| Crystal | Space group | Theory | Remark | Result | experiment |
|---|---|---|---|---|---|
| ScGa4N5 | P3m1 | r²SCAN+rVV10 | - | mean atomic volume 11.5 A^3/atom | - |
| MgH2 | Pa-3 | DFT-r2SCAN | - | ΔEf -0.23 eV/atom | MgH2 (rutile type, P42/mnm): formation enthalpy = -74.5 kJ/mol (298 K) |
| Cu2H | P-3m1, trigonal | r²SCAN, for the best-conducting or the mean polarisation | - | photon energy at which the imaginary part of the interband dielectric function reaches 1 (highest-conductivity polarization or polarization average) 1.01 eV; lowest plasmon resonance energy (max-conductivity or avg. polarization) 2.48 eV | - |
| NaZnP | P-6m2 | DFT-r2SCAN | without LO-TO splitting | highest-frequency Γ mode without LO–TO splitting 349 1/cm | - |